Computed values

Calculations on C18H8N4S2 (C2/m) with r²SCAN+D3(BJ)-ATM yield an E_form of 0.08 eV atom⁻¹.
Calculations on Ru4RhNi (P3m1, no. 156) (at 7.5 gigapascals) with r2SCAN yield a cell volume per atom of 12.8 A^3/atom.
With PBEsol, we obtain for Zr3Ir2Cu (P4/mmm, no. 123) an E_form of -0.59 eV atom⁻¹.
With PBEsol+D3, we obtain for RbLiGeF6 (P312, no. 149) (+1% biaxial strain parallel to (11-20)) an energy relative to the unstrained structure of 0.405 meV atom⁻¹ and an avg. in-plane stress (+ = tension) of 0.414 GPa.
With PBEsol, we obtain for ScGa2AlN4 (Pm, no. 6) an electron effective mass m* of 0.28 m_e.
Calculations on Cs3SO4Br (P-43m, no. 215) with SevenNet-l3i5 (machine-learned potential) (remark: without LO-TO splitting) yield a highest phonon wavenumber at q = 0 (without LO–TO splitting) of 984 cm-1.
Calculations on Co4RuAl3 (P4mm, no. 99) with PBEsol+DMFT yield a largest lasting magnetic moment of any d shell in the paramagnetic regime of 1.054 μB, a max. instantaneous d moment of 1.685 μB and a quasiparticle mass enhancement 1/Z of 2.847.
With WC, we obtain for NbIrSi (P-62m, no. 189) a calculated energy band gap of 0.00 eV.
With BEEF-vdW, we obtain for Hf3Ti3CN2 (P31m) an electronic DOS in a window of about ±0.2 eV centered on the Fermi energy of 1.014 states/eV per atom.
Calculations on PdNiSn2 (P4mm) (+4.5% biaxial strain in the (001) plane, other dimensions held) with r2SCAN yield a nearest-neighbor distance averaged over all atoms of 2.655 angstrom, a smallest first-neighbour distance of nickel of 2.683 angstrom and a maximum first-shell Ni–neighbour separation r_max of 2.812 angstrom.
With MS0, we obtain for Pt2Ni2CoRu3 (I4mm, no. 107) a calculated energy band gap of 0.00 eV.
Calculations on LuNbSe4 (C2/c, no. 15) with HSE06 yield a calculated energy band gap of 0.31 eV.
With LDA, we obtain for MnHfF6 (R-3, no. 148) a largest single-site spin moment (m_max) of 4.550 μB.
With PBEsol, we obtain for Mg2GaVO6 (R3, no. 146) a cell volume per atom of 10.0 A^3/atom.
With rev-vdW-DF2, we obtain for rhombohedral As2Te3 (remark: doubtful: the gap is so narrow that the bands may be crossed or inverted) a calculated E_g (direct) of 0.074 eV. In the lab, As2Te3 (monoclinic, C2/m) shows a band gap of 1.0 eV (0 K).
Calculations on La3RuPb (Pm-3m) (on the lattice of La3RuSn) with SOGGA yield a B_0 of 62 GPa.